Formula & Space group & Case & Functional & Theoretical energy band gap [eV] \\
\hline
CuAuSn & #139 & +0.5% biaxial strain in the (001) plane & r2SCAN meta-GGA & 0.00 \\